First-principles data

When Rh3Sn [Pm-3m] is calculated with r²SCAN, the volume per atom is 15 A^3/atom.
We ran r²SCAN+rVV10 on Mo2Te3 [P-1] and found that its formation energy from the elements is -0.3 eV per atom.
When La2ZrO5 [C2/c] is calculated with r²SCAN, the total magnetic moment per atom is 0.0 Bohr magnetons per atom.
When Ni2Pd3Cu2Au [P-4m2] is calculated with r²SCAN, the formation energy from the elements is 0.0 eV per atom.